formula & symmetry & theory & remark & result \\
\hline
orthorhombic thallium lead triiodide & #62 & PET-MAD-S 1.6 (machine-learned potential) & without LO-TO splitting & highest zone-center phonon 119 cm-1 \\
trigonal AsCCr₄Mn₂ & #164 & DFT-LDA & doubtful: it includes the strain energy of another functional's geometry & formation energy 0.2 eV/atom \\